| Formula | Space group | Case | Functional | Remark | Result |
|---|---|---|---|---|---|
| TaZrPbTlO6 | Pmn21 | (010) facet | r²SCAN | perhaps lowered by a distortion | surface energy per unit area 0.84 J m⁻² |
| FeKO2 | Pna21 | - | HSE06, on the structure from r²SCAN+U, of the electrons alone, at long wavelengths | - | optical anisotropy Δn 0.012; n 1.861 |
| BaLa2Th(BO3)4 | P-1 | (100) surface | r²SCAN | - | surface energy per unit area 0.63 J m⁻² |
| Sn2TeSe | P21 | temperature: 600, bands: hse06, carriers: electrons, doping: 19 | phonons at Γ and the response to a field (r²SCAN+rVV10) | - | static dielectric constant used in AMSET 35.4; effective polar optical phonon energy 18 meV |